1. transition state 1 of the Si(OH)F₂-OSiH₃ + HF₂⁻ reaction in water (Si–O scission, cluster model of SiO₂), 3 further explicit waters, etchant at 1 mol/L, associative path; at this point: Si-F forms: B3LYP-D4/C-PCM d(Si–O) for the bond to the leaving group 1.615 Å, magnitude of the imaginary vibrational frequency 77 cm⁻¹, silicon–fluorine separation along the forming bond 2.393 Å, bond angle between the attacking and departing groups 79 °